Computed values

argon–yttrium neutral-atom pair in isolation, in the lowest electronic state located by scalar-relativistic r²SCAN → energy of the next electron configuration found above the lowest (0.9 Å apart) 0.01 eV, energy of the next electron configuration found above the lowest (1 Å apart) 0.14 eV, energy of the next electron configuration found above the lowest (1.1 Å apart) 0.06 eV, energy of the next electron configuration found above the lowest (1.2 Å apart) 0.31 eV, energy of the next electron configuration found above the lowest (1.3 Å apart) 0.50 eV, energy of the next electron configuration found above the lowest (1.4 Å apart) 0.53 eV